First-principles data

r²SCAN+D3(BJ) gives substitutional oxygen on the selenium site in 2H-tantalum diselenide (1/16 substitution) (remark: doubtful: the cells may differ in a second way, such as a distortion that only some of them made, so their differences needn't come from the stated change) a density of states within about 0.4 eV of the Fermi level of 0.573 states/eV per atom.
DFT-PBEsol predicts that substitutional lead on the indium site in chalcopyrite silver indium telluride (1/8 substitution) has a substitution energy of 0.81 eV.
rVV10 predicts that a sheet of VSe2H (space group R3m) (1 layer) has a calculated smallest direct gap of 1.641 eV.
DFT-HSE06 gives Ca3GeN3 (space group R-3) a calculated widest gap near the Fermi level of 1.264 eV and a calculated gap between filled and empty levels of 1.264 eV.
WC predicts that substitutional sodium on the barium site in barium niobium oxide (Ba2Nb5O9) (space group P4/mmm) (1/4 substitution) (remark: doubtful: it includes the strain energy of another functional's geometry) has a substitution energy of 2.38 eV.
MACE-MPA-0 (machine-learned potential) gives substitutional gold on the palladium site in barium palladium phosphide (BaPd2P) (space group I41/amd) (1/16 substitution) a substitution energy of 0.17 eV.
DFT-PBEsol predicts that a neutral platinum monovacancy (site 1 of 4) in Pt-Zn-In compound Pt9ZnIn2 (space group P4/mmm) (cell size N_atoms = 24) has a density of states within about 0.4 eV of the Fermi level of 0.770 states/eV per atom.
DFT-HSE06 gives substitutional gold on the copper site in α-copper indium diselenide (1/8 substitution) a calculated widest gap near the Fermi level of 0.671 eV and a calculated gap between filled and empty levels of 0.671 eV. In experiments on undoped CuInSe2 (I-42d), the band gap is 1.04 eV (298 K).
WC predicts that mercury cadmium sulfide (HgCd3S4) (space group Amm2) has a shear modulus (Hill average) of 16.75 GPa, a Young's modulus (Hill average) of 46.61 GPa, a Poisson's ratio (Hill average) of 0.391, a longitudinal speed of sound in a polycrystal of 4.084 km/s, a transverse speed of sound in a polycrystal of 1.728 km/s and an elastic Debye temperature of 199.9 K.
r²SCAN+rVV10 predicts that a neutral phosphorus monovacancy (site 8 of 8) in indium gallium aluminum phosphide (InGa3Al4P8) (space group R3m) (cell size N_atoms = 48) has a largest spin moment on one atom of 0.119 μB.
DFT-PBEsol predicts that the (100) face of cesium gold germanide (Cs3AuGe4) (space group Pmmn) (10.7 Å thick layer) has a surface energy of 0.29 J/m2.
DFT-r2SCAN predicts that the (001) face of Au-Sn compound AuSn (space group Pnma) (5.6 Å thick layer) has a work function of 4.39 eV.